First-principles data

Within r2SCAN + spin-orbit coupling, Cs2VSe2S (C2/m) is found to have an electronic band gap at the r2SCAN+SOC level of 0.92 eV. LiLaO$_{2}$ (#14) was studied in r2SCAN + spin-orbit coupling, where its electronic band gap at the r2SCAN+SOC level equals 4.25 eV. Rb$_{2}$ZrIBr$_{5}$ (#107) was studied in r2SCAN + spin-orbit coupling, where its electronic band gap at the r2SCAN+SOC level equals 2.30 eV. NaGaSi3O8 (P-1) was studied in r2SCAN + spin-orbit coupling, where its electronic band gap at the r2SCAN+SOC level equals 5.28 eV. Within r2SCAN + spin-orbit coupling, KBa$_{3}$NbO$_{6}$ (#167) is found to have an electronic band gap at the r2SCAN+SOC level of 3.72 eV. Within r2SCAN + spin-orbit coupling, SrLaCuTe$_{2}$Se (#63) is found to have an electronic band gap at the r2SCAN+SOC level of 0.95 eV. Within r2SCAN + spin-orbit coupling, Sr$_{2}$Sn$_{3}$O$_{8}$ (#12) is found to have an electronic band gap at the r2SCAN+SOC level of 3.07 eV. Hg$_{3}$TeS$_{2}$F$_{6}$ (#164) was studied in r2SCAN + spin-orbit coupling, where its electronic band gap at the r2SCAN+SOC level equals 1.61 eV. C$_{4}$H$_{2}$N$_{2}$O$_{4}$ (#19) was studied in r2SCAN + spin-orbit coupling, where its electronic band gap at the r2SCAN+SOC level equals 1.90 eV. Ba$_{2}$GeS$_{3}$F$_{2}$ (#62) was studied in r2SCAN + spin-orbit coupling, where its electronic band gap at the r2SCAN+SOC level equals 3.05 eV. Within r2SCAN + spin-orbit coupling, Ca$_{3}$GaN$_{3}$ (#176) is found to have an electronic band gap at the r2SCAN+SOC level of 1.30 eV. Within r2SCAN + spin-orbit coupling, BaLaAuSe$_{3}$ (#11) is found to have an electronic band gap at the r2SCAN+SOC level of 0.98 eV.